{"formula": "Ti2FeH2 (titanium iron hydride)", "sg": "I4/mmm, #139", "xc": "DFT-HSE06", "cell volume per atom [A^3/atom]": 9.2}
{"formula": "AuGaTe2 (gold gallium telluride)", "sg": "P3m1, #156", "xc": "DFT (LDA)", "remark": "doubtful: it includes the strain energy of another functional's geometry", "formation energy per atom [eV atom⁻¹]": -0.01}